Task: estimate the r2SCAN+rVV10 result for Cl2 Gd2 Ge1 (P3̄m1, #164).
Answer: mean atomic volume 27 Å³/atom

Task: estimate the r2SCAN+rVV10 result for Ca1 S3 Sn1 (C2/c, #15).
Answer: mean atomic volume 26 Å³/atom